At the r2SCAN with HSE06 band edges level, V(Zn) in LiNbO3-type SnZnO3 (space group No. 161) (remark: further charges may be stable) shows a 0–0 transition energy for electron capture starting from charge state -1 of 1.77 eV, a reorganization energy for electron capture by the q = -1 defect of 0.94 eV, an average vibrational quantum for electron capture by a centre of charge -1 of 53 meV, a Huang–Rhys factor (lower bound) for electron capture in the -1 charge state of 17.6, a classical ΔE_b for nonradiative electron capture at charge -1 of 0.18 eV and an E_em (radiative e⁻ capture, initial charge -1) of 0.83 eV.
According to r2SCAN with HSE06 band edges, Eu(La) in AgLa3O6 (space group No. 10) (site 2n at 0.39 0.5 0.23) (remark: further charges may be stable) has a 0–0 transition energy for electron capture starting from charge state +1 of 1.83 eV, a reorganization energy for electron capture by the q = +1 defect of 0.33 eV, an average vibrational quantum for electron capture by a centre of charge +1 of 48 meV, a Huang–Rhys factor (lower bound) for electron capture in the +1 charge state of 6.8, a classical ΔE_b for nonradiative electron capture at charge +1 of 1.74 eV and an E_em (radiative e⁻ capture, initial charge +1) of 1.51 eV.